crystal & space group & case & method & remark & result \\
\hline
half-Heusler CoTiAs & - & at 4 GPa & r2SCAN meta-GGA & without LO-TO splitting & top zone-centre optical mode 303 cm⁻¹ \\
Nb2B3 & Imm2 & - & PET-OMat-S (machine-learned potential) & - & E_f -0.54 eV atom⁻¹ \\
AcRhH6 & R-3m & -3% biaxial strain in the (0001) plane & PBEsol+SOC & - & energy difference ΔE with respect to the unstrained lattice 8.615 meV per atom; average in-plane stress (tensile positive) -4.724 GPa \\
Hf3Se4Te2 & C2/m & -4.5% biaxial strain in the (100) plane & rVV10 & without LO-TO splitting & top zone-centre optical mode 209 cm⁻¹ \\
Ag2CdSiSe3Te & Cm & -1.5% biaxial strain in the (100) plane & r2SCAN meta-GGA & - & energy difference ΔE with respect to the unstrained lattice 2.444 meV per atom; average in-plane stress (tensile positive) -0.951 GPa \\
Hg3S2Te & Imm2 & - & PET-OMAD-S (machine-learned potential) & without LO-TO splitting & top zone-centre optical mode 265 cm⁻¹ \\
SnAg2BeTe2Se2 & C2 & - & MACE-MPA-0 (machine-learned potential) & - & cell volume per atom 27.8 Å^3/atom \\
In4AuAgSc6 & I4/mmm & - & PET-MAD-S 1.6 (machine-learned potential) & - & Hill shear modulus 30.52 GPa; polycrystalline Young's modulus (Hill) 79.96 GPa; single-crystal elastic constant C11 114.8 GPa; single-crystal elastic constant C12 27.73 GPa; single-crystal elastic constant C13 64.75 GPa; single-crystal elastic constant C33 88.64 GPa \\
Ga2AgAu2La & P-3m1 & - & TM & doubtful: it includes the strain energy of another functional's geometry & E_f -0.51 eV atom⁻¹ \\
Hf3TaCN3 & Pm-3m & - & HSE06 hybrid DFT & - & computed E_g 0.00 eV \\
La3SbBiAs & C2/c & at 0.5 GPa & DFT (PBEsol) & - & frequency of the lowest Γ-point optical mode (negative values denote imaginary frequencies) 62.50 cm⁻¹ \\
ScBaSiF & P4/nmm & -0.75% biaxial strain in the (100) plane & HISS & - & frequency of the lowest Γ-point optical mode (negative values denote imaginary frequencies) 63.89 cm⁻¹ \\
AuYSe2 & R-3m & - & evGW0@r²SCAN & - & computed smallest valence-to-conduction band gap at the same k-point 3.659 eV \\
rock-salt scandium monosulphide & Fm-3m & - & r²SCAN-L & - & near-Fermi-level density of states (DOS, window half-width ≈ 0.2 eV) 0.546 states/eV per atom; Fermi velocity averaged over the Fermi surface 7.074 10⁵ m/s \\
InCd2LiTe2Se2 & Fmm2 & - & N12 & - & m_e* 0.13 m_e \\
InNi2PdCo & P3m1 & - & PET-OMat-S (machine-learned potential) & - & cell volume per atom 14.9 Å^3/atom \\